Computed values

compound	space group	case	method	remark	result
reduced-density amorphous InGaZnO₄ (ρ = 4.75 g cm⁻³)	-	O atom (bonded to 1 In and 2 Ga; 3.91 Å from the defect) at an O vacancy holding one H (charge +1; as H on metal; the missing O was bonded to 2 In and 1 Ga; nearest metals Ga at 1.7 Å, In at 2.1 Å, Zn at 3.3 Å, In at 3.4 Å and In at 3.6 Å)	HSE06 on r2SCAN geometries	such values missed their lab check; a learned potential made the glass; includes a lasting rearrangement of the glass	¹⁷O quadrupole coupling constant (C_Q) 3.94 MHz
Cd + Re system (two neutral atoms in free space)	-	lowest electronic state found, relative to the separate atoms	scalar-relativistic MP2	not checked against measurements; lacks spin-orbit coupling, which matters here	potential energy of interaction with the atoms 1.1 Å apart 173.5 eV; potential energy of interaction with the atoms 1.2 Å apart 113.3 eV; potential energy of interaction with the atoms 1.3 Å apart 75.22 eV; potential energy of interaction with the atoms 1.4 Å apart 50.77 eV; potential energy of interaction with the atoms 1.5 Å apart 35.27 eV; potential energy of interaction with the atoms 1.6 Å apart 23.98 eV
diamond cubic silicon	Fd3̄m, cubic	zinc–zinc complex (Zn_Si–Zn_Si), charge 0, spin 1, about D3d symmetry, nucleus: Si with 4 Si at 2.34 to 2.36 Å, 2.34 Å from the atom with the most spin, mean of 12 alike	r2SCAN on HSE06 geometries	the ground state is unsure; probably depends on the cell's size	atomic spin population (Voronoi partitioning) 0.016 electrons
clean Si(001)-2×1, calculated in a cell of four dimers	-	neutral Ga atom on Si's site, 1.18 nm² cell	HSE06-D3(BJ)//r2SCAN+rVV10	r2SCAN+rVV10 missed its lab check; may include the trapping of the dopant's carrier	layer-9-to-layer-6 segregation energy, negative values favour segregation -0.03 eV